Computed values

With GGA-PBEsol, we obtain for LaRu2Ga2 (I4/mmm) a density of electronic states g(E) within roughly 0.4 eV on either side of the Fermi level of 0.844 states/eV per atom.
With AM05, we obtain for B-site S in Zr2B (R-3m, #166) (substituted fraction x = 1/8) a density of electronic states g(E) within roughly 0.4 eV on either side of the Fermi level of 0.747 states/eV per atom.